Simulation summary

Compound; Case; Method; Remark; Result
loss of hydrogen to the surface, cyclo[CCHCHCHCH]* → cyclo[CCCHCHCH]* + H*, on Al-terminated θ-CuAl2(001); -; r²SCAN+rVV10//rev-vdW-DF2; "the same calculation in rev-vdW-DF2 missed its lab check; the surface itself rearranges"; activation energy from the adsorbed reactant 1.56 eV
reaction SiF* → F* + Si* on Ru/Si-terminated CsCl-type RuSi(110); -; r²SCAN+rVV10//rev-vdW-DF2; the same calculation in rev-vdW-DF2 missed its lab check; activation energy from the adsorbed reactant 1.29 eV
reaction Al(CH3)2Cl* → Al(CH3)Cl* + CH3* on Al/Co-terminated CoAl(110) precovered with 1.9 (EtCp) per nm²; in-plane cell area 1.6 nm²; optB88-vdW//rev-vdW-DF2; "the same calculation in rev-vdW-DF2 missed its lab check on clean surfaces' barriers; the program warned about an electronic state; it may split as it lands"; activation energy from the adsorbed reactant 0.40 eV
elementary step cyclo[C(C(C)(CH))CCC(CH3)(O)CHCH]* -> cyclo[C(C(C)2)CCC(CH3)(O)CHCH]* + H* on the Ru(10-11) surface; -; rev-vdW-DF2; this method missed its lab check; activation energy from the adsorbed reactant 0.93 eV
reaction Mo(N(CH3)2)4* → Mo(N(CH3)2)3* + N(CH3)2* on Mo(110) precovered with 24.0 B per nm²; in-plane cell area 1.75 nm²; r²SCAN+rVV10//rev-vdW-DF2; "the same calculation in rev-vdW-DF2 missed its lab check on clean surfaces' barriers; the saddle has no imaginary mode on a rigid slab; the surface itself rearranges; the search may have missed a lower arrangement of the layer"; "activation energy from the adsorbed reactant 0.07 eV; transition-state level on the energy profile, with the gas-phase reactant as zero -4.35 eV"
Al(N(CH3)2)(C2H5)* → Al(N(CH3)2)* + C2H5* on the Al-terminated Al3Ta(110) surface; -; optB88-vdW//rev-vdW-DF2; "the same calculation in rev-vdW-DF2 missed its lab check; the saddle has no imaginary mode on a rigid slab"; activation energy from the adsorbed reactant 1.04 eV
splitting of Ir(CH2CHCH2)2* into co-products Ir(CH2CHCH2)* and CH2CHCH2* on the (211) face of iridium; -; optB88-vdW//rev-vdW-DF2; the same calculation in rev-vdW-DF2 missed its lab check; activation energy from the adsorbed reactant 0.31 eV
the reaction TiCl2* → TiCl* + Cl* on Si-terminated C54-TiSi2(111); -; r²SCAN+rVV10//rev-vdW-DF2; the same calculation in rev-vdW-DF2 missed its lab check; activation energy from the adsorbed reactant 0.49 eV
reaction Rh(acac)(cod)* → Rh(CH3C(O)CHC(CH2)O)(cod)* + H* on Rh(111); acac: acetylacetonate, cod: 1,5-cyclooctadiene; optB88-vdW//rev-vdW-DF2; the same calculation in rev-vdW-DF2 missed its lab check; "activation energy from the adsorbed reactant 0.55 eV; transition-state level on the energy profile, with the gas-phase reactant as zero -2.20 eV"
the reaction CHCHCC* → C2H2* + C2* on Si-terminated CoSi2(111); -; rev-vdW-DF2; this method missed its lab check; activation energy from the adsorbed reactant 1.03 eV
surface reaction SiCl3N(CH3)2_ads → SiCl2N(CH3)2_ads + Cl_ads on CoSi(100), Co/Si termination; -; optB88-vdW//rev-vdW-DF2; "the same calculation in rev-vdW-DF2 missed its lab check; an adsorbed state has a lower form, perhaps behind a barrier; DFT didn't follow the whole path"; activation energy from the adsorbed reactant 0.29 eV
transfer of one fluorine atom from adsorbed Mo(NH3)F2 to the Mo/N-terminated β-Mo2N(001) surface to leave adsorbed Mo(NH3)F; -; rev-vdW-DF2; this method missed its lab check; activation energy from the adsorbed reactant 0.80 eV
HfSi(210) surface reaction SiHCl* → SiH* + Cl* (Si-terminated slab, cell edges b < c < a); -; r²SCAN+rVV10//rev-vdW-DF2; the same calculation in rev-vdW-DF2 missed its lab check; activation energy from the adsorbed reactant 0.13 eV
CH3CH2I(a) → CH2CH2I(a) + H(a) on the W(110) facet; -; r²SCAN+rVV10//rev-vdW-DF2; "the same calculation in rev-vdW-DF2 missed its lab check; further bonds break past the saddle"; "activation energy from the adsorbed reactant 0.05 eV; transition-state level on the energy profile, with the gas-phase reactant as zero -1.51 eV"
surface reaction MoOBr(a) → MoBr(a) + O(a) on the Si termination of tetragonal MoSi2(112) in the presence of 12.1 preadsorbed O atoms per nm²; in-plane cell area 1.24 nm²; optB88-vdW//rev-vdW-DF2; "the same calculation in rev-vdW-DF2 missed its lab check on clean surfaces' barriers; the surface itself rearranges; the layer rearranges into a higher form than its reference, and a lower one may exist; the layer has a lower arrangement that the search missed; the barrier may be too high, as the path starts above the reactants' lowest state; may include a further rebuilding of the surface"; activation energy from the adsorbed reactant 2.50 eV
reaction SiCl2(a) → SiCl(a) + Cl(a) on IrSi(011), Si termination, b < a < c axis convention; -; optB88-vdW//rev-vdW-DF2; the same calculation in rev-vdW-DF2 missed its lab check; "activation energy from the adsorbed reactant 0.38 eV; transition-state level on the energy profile, with the gas-phase reactant as zero -2.59 eV"
the reaction AlH(acac)* → AlH* + acac* on Al/Ni-terminated NiAl(110); acac: acetylacetonate; optB88-vdW//rev-vdW-DF2; the same calculation in rev-vdW-DF2 missed its lab check; activation energy from the adsorbed reactant 1.32 eV
the reaction CCN* → CN* + C* on Al-terminated RuAl(100); -; optB88-vdW//rev-vdW-DF2; the same calculation in rev-vdW-DF2 missed its lab check; activation energy from the adsorbed reactant 1.81 eV
Ni(CH2CHCH2)2(ads) → Ni(CH2CHCH2)(ads) + CH2CHCH2(ads) on NiSi2(111) with Si termination; -; optB88-vdW//rev-vdW-DF2; the same calculation in rev-vdW-DF2 missed its lab check; "activation energy from the adsorbed reactant 0.15 eV; transition-state level on the energy profile, with the gas-phase reactant as zero -2.83 eV"
CHNH2* → NH2* + CH* on the N-terminated ε-TaN(10-11) surface; -; RPBE//rev-vdW-DF2; -; activation energy from the adsorbed reactant 0.39 eV
scission of surface-bound COH into surface-bound OH and a carbon adatom on the N/Ti termination of TiN(100); -; r²SCAN+rVV10//rev-vdW-DF2; the same calculation in rev-vdW-DF2 missed its lab check; activation energy from the adsorbed reactant 0.28 eV
Zn(C2H5)(ads) → Zn(ads) + C2H5(ads) on Cu(111); -; optB88-vdW//rev-vdW-DF2; the same calculation in rev-vdW-DF2 missed its lab check; activation energy from the adsorbed reactant 0.96 eV